Simulation summary

1. Ta(HI)(NH)I* decomposition to Ta(NH)I* and HI* over the N-terminated (10-11) facet of epsilon-TaN: RPBE//rev-vdW-DF2 activation energy (E_a) relative to the adsorbed reactant state 0.21 eV
2. the reaction Ni(acac)2* → Ni(acac)* + acac* on Ni/Si-terminated NiSi(111) precovered with 1.3 acac per nm², 1.54 nm² cell, acac: acetylacetonate: optB88-vdW//rev-vdW-DF2 (remark: the same calculation in rev-vdW-DF2 missed its lab check on clean surfaces' barriers; the saddle has no imaginary mode on a rigid slab; DFT didn't follow the whole path) activation energy (E_a) relative to the adsorbed reactant state 0.19 eV, transition-state level on the energy profile, with the gas-phase reactant as zero -1.95 eV
3. reaction SiH2OC(CH3)(CHC(CH3)(O))* → SiHOC(CH3)(CHC(CH3)(O))* + H* on Sc/Si-terminated ScSi(010) (axes c < a < b): RPBE//rev-vdW-DF2 (remark: the program warned about an electronic state; the barrier may be too low, as DFT didn't follow the whole path) activation energy (E_a) relative to the adsorbed reactant state 0.49 eV
4. the reaction TaCp(CO)4* → Ta(cyclo[CCHCHCHCH])(CO)4* + H* on Al-terminated Al3Ta(110): optB88-vdW//rev-vdW-DF2 (remark: the same calculation in rev-vdW-DF2 missed its lab check) activation energy (E_a) relative to the adsorbed reactant state 1.46 eV, transition-state level on the energy profile, with the gas-phase reactant as zero 0.57 eV